Task: estimate the r2SCAN+rVV10//rev-vdW-DF2 result for the reaction RhH(PF3)* → Rh(PF3)* + H* on Al/Rh-terminated RhAl(110) (remark: this method puts whole depositions too far uphill).
Answer: energy change of the surface reaction, each species adsorbed on its own 0.25 eV

Task: estimate the HSE06 (relaxed in HSE06) result for a single N-for-O substitution in an amorphous oxide with cation composition In:Ga:Zn = 3:1:2 (site: O, original bonds: O–In 2.08 Å, O–In 2.09 Å, O–In 2.12 Å) (remark: a learned potential made the glass; not checked against measurements, and a related check on crystals missed; one site in one model).
Answer: effective U parameter (correlation energy) 0.65 eV

Q: What does LAK + Boltzmann transport with a constant mean free path give for TaBe12 in I4/mmm (r2SCAN structure) (remark: the same calculation in r2SCAN missed its lab check)?
A: The ordinary RH at 295 K (H ∥ a, low-field limit, negative if electron-like) is 2.75 ×10⁻¹⁰ m³/C, the low-field ordinary Hall coefficient RH at 295 K for B ∥ c is 2.78 ×10⁻¹⁰ m³/C and the ordinary Hall coefficient R0 in the weak-field limit at 295 K, averaged over directions (negative for electron-like carriers) is 2.76 ×10⁻¹⁰ m³/C.

Q: What does r²SCAN give for an oxygen–magnesium divacancy (VO–VMg) in periclase (MgO) (charge 0, atom: Mg with 5 O at 1.96 to 2.06 Å, 2.3 Å from the defect)?
A: The ground-state q_Bader(Mg) is 1.65 e and the Δq_Bader(Mg) relative to the pristine bulk is -0.02 e.

Task: estimate the binary-encounter-Bethe (BEB) theory on Hartree-Fock orbitals with an ωB97M-V threshold result for gaseous GaH3(AsH3) (name: (arsine)trihydridogallium) (remark: not checked against measurements).
Answer: electron-impact ionization rate constant (Maxwellian EEDF, Te = 2 eV) 3.1e-16 m³/s, electron-impact ionization rate constant (Maxwellian EEDF, Te = 3 eV) 2.5e-15 m³/s, electron-impact ionization rate constant (Maxwellian EEDF, Te = 5 eV) 1.6e-14 m³/s and electron-impact ionization rate constant (Maxwellian EEDF, Te = 10 eV) 7.5e-14 m³/s

Task: estimate the r2SCAN+rVV10 result for a 4-atom Ir cluster on α-cristobalite SiO2(101) with 4.9 single silanols per nm² (lowest flat-lying form) (remark: may include a change of the surface itself; the flat form isn't level).
Answer: minimum Ir–Ir distance within the cluster 2.28 Å, shortest bond length to surface O 2.14 Å, net Bader charge of the cluster -0.02 e, Hirshfeld net spin population N↑ − N↓ of the cluster 1.9 μ_B and adhesion energy of the cluster to the support, without cluster relaxation energy (positive = attractive) 1.80 eV

Q: What does ωB97X-D3(BJ) give for gaseous MoO(Si(OH)3)F3?
A: The permanent dipole moment is 1.21 D.

Task: estimate the r2SCAN on HSE06 geometries result for Cu on Si's site in Si2N2O in Cmc21 (charge -1, spin 1, about C1 symmetry, nucleus: N with 2 Si at 1.67 Å and 1 Cu at 1.87 Å, 1.87 Å from the atom with the most spin) (remark: in a test radical the isotropic part was over 25% off the all-electron value).
Answer: a_iso(¹⁴N) 9.28 MHz and ¹⁴N dipolar HFCC A_dip (A∥ = A_iso + 2A_dip) 4.90 MHz

Task: estimate the r2SCAN on HSE06 geometries result for the silicon-tin pair (Si_i–Sn_Si) in diamond cubic Si (charge +1, spin 1/2, about Cs symmetry, nucleus: Si with 4 Si at 2.35 to 2.38 Å, 3.06 Å from the atom with the most spin, mean of 2 alike) (remark: this charge is never the stable one; the isotropic part lacks core polarization).
Answer: ²⁹Si isotropic hyperfine coupling constant -16.0 MHz and A_dip(²⁹Si) (A∥ = A_iso + 2A_dip) -1.48 MHz

Q: What does LC-ωPBE-D3(BJ)/SMD//B3LYP-D4 give for the aqueous reaction HCl + S(GeH3)(GeH2OH) → GeH2Cl(OH) + SH(GeH3) (undissociated molecules at 1 mol/L in pure water, no explicit solvent) (remark: checked against only a few measurements)?
A: The reaction Gibbs energy ΔrG at 25 °C is -28.4 kJ mol⁻¹.

Task: estimate the r2SCAN+rVV10 result for a Cl atom (bonded to Mo, and to Al of the surface; Cl-Mo 2.46 Å, Cl-surface Al 2.31 Å; one of 2 alike) of intact adsorbed MoOCl4 on bare (110) face of NiAl (adsorption density 1.08 nm⁻²) (remark: may be in another magnetic state; at best metastable, as a reacted form is lower).
Answer: vertical distance above the highest heavy atom of the adsorbate-free surface 2.4 Å

Task: estimate the LAK on r2SCAN geometries result for an O atom (bonded to 1 In, 1 Ga and 2 Zn; 3.70 Å from the defect) at interstitial H (charge -1; as H on metal; nearest metals Zn at 1.7 Å, In at 2.0 Å, Zn at 3.0 Å, In at 3.0 Å and Zn at 3.5 Å) in amorphous In-Ga-Zn oxide (In:Ga:Zn = 2:1:3) (remark: such values missed their lab check; a learned potential made the glass; usually not the lowest form at this charge).
Answer: ¹⁷O quadrupole coupling constant (C_Q) -2.49 MHz